First-principles data

SrTa6O16 in Amm2, No. 38 by hybrid DFT (HSE06) => calculated lowest direct bandgap 4.54 eV, calculated energy gap including spin-orbit interaction 3.87 eV
BiGa(BO3)2 in R-3, No. 148 by hybrid DFT (HSE06) => calculated lowest direct bandgap 5.69 eV, calculated energy gap including spin-orbit interaction 4.40 eV, calculated density 6.21 g/cc
BaMgO2 in P3121 by hybrid DFT (HSE06) => calculated lowest direct bandgap 4.86 eV, calculated energy gap including spin-orbit interaction 4.74 eV
Tl2WO6 in P2/c, No. 13 by hybrid DFT (HSE06) => calculated lowest direct bandgap 2.51 eV, calculated density 9.63 g/cc, energy relative to the most stable decomposition products 41 meV per atom
AcNbO4 in Pnma, No. 62 by r²SCAN+rVV10 => calculated lowest direct bandgap 3.47 eV
Nb2O5 (diniobium pentoxide) in C2/c, No. 15 by hybrid DFT (HSE06) => calculated lowest direct bandgap 4.41 eV [experiment: Nb2O5 (orthorhombic, Pbam): band gap = 3.5 eV]
ZnBe2Se3 in Cc by hybrid DFT (HSE06) => calculated lowest direct bandgap 3.83 eV
YFe2O5 in Pbam by r²SCANh => calculated lowest direct bandgap 2.12 eV, calculated density 5.38 g/cc, energy relative to the most stable decomposition products 32 meV per atom